Calculated properties

* SiH2(NHtBu)2 adsorbed on bare Ir(111), coverage 0.63 per nm², intact: vdW-DF2 (remark: at best metastable, as a reacted form is lower in r2SCAN+rVV10) shortest adsorbate–surface H–Ir distance 1.77 Å